When PtIrSe4 in P2/m is calculated with optB86b-vdW, the magnetic moment is 0.0 μB/atom.